Computed values

monoclinic FeCr2SeS3 in Cm, monoclinic (at 300 K) was studied in DFT-r2SCAN, where its lattice thermal conductivity within one 100 nm grain (a) equals 1.5 W/(m K), its lattice thermal conductivity within one 100 nm grain (b) equals 3.2 W/(m K) and its lattice thermal conductivity within one 100 nm grain (c) equals 2.2 W/(m K).

Within r²SCAN+U, triclinic Ba2Co(AsO4)2 in P-1, triclinic (at 600 K) is found to have a lattice thermal conductivity within one 100 nm grain (a) of 1.3 W/(m K), a lattice thermal conductivity within one 100 nm grain (b) of 0.91 W/(m K) and a lattice thermal conductivity within one 100 nm grain (c) of 0.87 W/(m K).

monoclinic Sr2PdIrO6 in C2/m, monoclinic (at 600 K) was studied in DFT-r2SCAN, where its lattice thermal conductivity within one 100 nm grain (a) equals 1.7 W/(m K), its lattice thermal conductivity within one 100 nm grain (b) equals 2.5 W/(m K) and its lattice thermal conductivity within one 100 nm grain (c) equals 2.9 W/(m K).

Within r²SCAN+rVV10, Al2SnTe in I-42d (at 600 K) is found to have a lattice thermal conductivity within one 100 nm grain (a) of 4.2 W/(m K), a lattice thermal conductivity within one 100 nm grain (b) of 4.2 W/(m K) and a lattice thermal conductivity within one 100 nm grain (c) of 3.5 W/(m K).

orthorhombic AgHf2TeO8 in Cmmm, orthorhombic (at 600 K) was studied in DFT-r2SCAN, where its lattice thermal conductivity within one 100 nm grain (a) equals 5.0 W/(m K), its lattice thermal conductivity within one 100 nm grain (b) equals 5.2 W/(m K) and its lattice thermal conductivity within one 100 nm grain (c) equals 4.7 W/(m K).

Within r²SCAN+rVV10, rhombohedral CaSb2Te4 in R-3m, rhombohedral (at 300 K) is found to have a lattice thermal conductivity within one 100 nm grain (a) of 2.1 W/(m K), a lattice thermal conductivity within one 100 nm grain (b) of 2.1 W/(m K) and a lattice thermal conductivity within one 100 nm grain (c) of 0.56 W/(m K).

monoclinic AgGeO(AsO4) in C2/c, monoclinic (at 300 K) was studied in DFT-r2SCAN, where its lattice thermal conductivity within one 100 nm grain (a) equals 2.7 W/(m K), its lattice thermal conductivity within one 100 nm grain (b) equals 2.5 W/(m K) and its lattice thermal conductivity within one 100 nm grain (c) equals 3.0 W/(m K).

rhombohedral KScTeSe in R3m, rhombohedral (at 300 K) was studied in r²SCAN+rVV10, where its lattice thermal conductivity within one 100 nm grain (a) equals 3.4 W/(m K), its lattice thermal conductivity within one 100 nm grain (b) equals 3.4 W/(m K) and its lattice thermal conductivity within one 100 nm grain (c) equals 2.0 W/(m K).

tetragonal CaLa2S4 in I-42d, tetragonal (at 300 K) was studied in DFT-r2SCAN, where its lattice thermal conductivity within one 100 nm grain (a) equals 1.3 W/(m K), its lattice thermal conductivity within one 100 nm grain (b) equals 1.3 W/(m K) and its lattice thermal conductivity within one 100 nm grain (c) equals 1.2 W/(m K).

tetragonal Al2SiSe in I-42d, tetragonal (at 600 K) was studied in DFT-r2SCAN, where its lattice thermal conductivity within one 100 nm grain (a) equals 5.2 W/(m K), its lattice thermal conductivity within one 100 nm grain (b) equals 5.2 W/(m K) and its lattice thermal conductivity within one 100 nm grain (c) equals 4.6 W/(m K).

Within DFT-r2SCAN, monoclinic YSc3S6 in P2_1/m, monoclinic (at 300 K) is found to have a lattice thermal conductivity within one 100 nm grain (a) of 1.5 W/(m K), a lattice thermal conductivity within one 100 nm grain (b) of 3.7 W/(m K) and a lattice thermal conductivity within one 100 nm grain (c) of 2.1 W/(m K).

Within DFT-r2SCAN, monoclinic Ba3CuPtO6 in C2/c, monoclinic (at 300 K) is found to have a lattice thermal conductivity within one 100 nm grain (a) of 3.7 W/(m K), a lattice thermal conductivity within one 100 nm grain (b) of 2.3 W/(m K) and a lattice thermal conductivity within one 100 nm grain (c) of 3.7 W/(m K).